First-principles data

formula; case; method; remark; result
the reaction cyclo[CH2CH2CHCHCH]* → CpH* + H* on Mo(321); -; rev-vdW-DF2; -; "length of the breaking C-H bond in the transition state 1.53 angstrom; imaginary frequency of the transition state (magnitude, rigid slab) 870 cm-1; net Bader charge of the adsorbate at the transition state -0.72 e; change in forward activation energy on including zero-point energy -0.13 eV"
nitrogen substituting for oxygen in amorphous indium gallium oxide with In:Ga = 2:1; at an O site originally bonded to Ga at 1.81 Å, In at 2.14 Å, In at 2.28 Å, Fermi level at the conduction band minimum, against ½N2 and ½O2; HSE06 (relaxed in HSE06); "a learned potential made the glass; not checked against measurements, and a related check on crystals missed; one site in one model"; "formation energy at charge +1 5.37 eV; formation energy at charge 0 4.40 eV; formation energy at charge -1 4.06 eV"
gaseous WH2F2; name: difluorodihydridotungsten; B2GP-PLYP-D3(BJ)//ωB97X-D3(BJ); "the singlet is spin-contaminated, so the true gap may differ much; a ground state's spin is unsure"; E(singlet) − E(triplet) 0.02 eV
B-substituted wurtzite Al₀.₇₅Sc₀.₂₅N (8.33% cation-site substitution); (0001) film at -1% biaxial strain, one quasi-random Al32Sc12B4N48 cell, single domain; LDA; the same calculation in r2SCAN+rVV10 missed its lab check; effective piezoelectric coefficient d33,f of a clamped film along the film normal 8.90 pm/V